DFT results

tetragonal Au₂CuAl (#123); DFT (PBEsol) (remark: without LO-TO splitting); top zone-centre optical mode: 225 cm^-1
L12 TiIr₃, biaxially strained by +1% in the (111) plane; r2SCAN meta-GGA (remark: without LO-TO splitting); top zone-centre optical mode: 209 cm^-1
trigonal Ca₃Ga₃Ge₂SbO₁₄ (#150), same cell size and shape as Sr₃Ga₃Ge₂SbO₁₄; r2SCAN meta-GGA (remark: without LO-TO splitting); top zone-centre optical mode: 801 cm^-1
1T-VTe₂; rVV10 (remark: without LO-TO splitting); top zone-centre optical mode: 248 cm^-1
tetragonal AuSn₂ (#140); HSE12 (remark: without LO-TO splitting); top zone-centre optical mode: 130 cm^-1
WTiSi3C5 (P3m1), -2.4% uniaxial strain along [11-20], other dimensions held; DFT (PBEsol) (remark: without LO-TO splitting); top zone-centre optical mode: 841 cm^-1
hexagonal Sc₂PBi (#194), pressure: 2 GPa; DFT (PBEsol) (remark: without LO-TO splitting); top zone-centre optical mode: 352 cm^-1
tetragonal Pt₂AgCu (#99); DFT (PBEsol) (remark: without LO-TO splitting); top zone-centre optical mode: 224 cm^-1